{"compound": "Hf4 Ta3", "space_group": "Imm2, #44", "method": "PET-OMat-S (machine-learned potential)", "volume [Å³/atom]": 20.6}
{"compound": "Al2 Bi1 La1 O6", "space_group": "Imm2, #44", "method": "PBE", "volume [Å³/atom]": 11.1}
{"compound": "Al1 B3 N4", "space_group": "Imm2, #44", "system": "at 1 GPa", "method": "GFN1-xTB (tight binding)", "remark": "doubtful: it relaxed to a cell whose proportions differ from the given one's by over 8%", "volume [Å³/atom]": 10.8}
{"compound": "Mo2 Nb1 Ti1", "space_group": "P2/m, #10", "method": "revPBE", "volume [Å³/atom]": 16.7}
{"compound": "Ge4 Si3 Sn1", "space_group": "Cm, #8", "system": "(100) biaxial strain, ε = -1.5%", "method": "r2SCAN", "volume [Å³/atom]": 22.5}
{"compound": "wurtzite-derived ZnSiN2", "system": "(001) biaxial strain, ε = +0.5%", "method": "SevenNet-l3i5 (machine-learned potential)", "volume [Å³/atom]": 10.7}
{"compound": "Nb1 Ru4 Ta2 Ti1", "space_group": "Cmmm, #65", "system": "at 4 GPa", "method": "PET-OMAD-S (machine-learned potential)", "volume [Å³/atom]": 14.9}
{"compound": "InGaZnO4", "space_group": "R3m", "method": "PBE", "volume [Å³/atom]": 12.2}
{"compound": "Co1 Ge1 Li2 O4", "space_group": "P2/m, #10", "method": "PBEsol", "volume [Å³/atom]": 8.8}
{"compound": "In9 Mn4 Y11", "space_group": "Cmmm, #65", "method": "PBE", "volume [Å³/atom]": 24.7}
{"compound": "N3 Ta5 W1", "space_group": "Cm, #8", "method": "PBE", "volume [Å³/atom]": 13.3}
{"compound": "Ag1 Cu2 Sn1", "space_group": "Amm2, #38", "system": "(100) biaxial strain, ε = +0.75%", "method": "PBEsol", "volume [Å³/atom]": 15.5}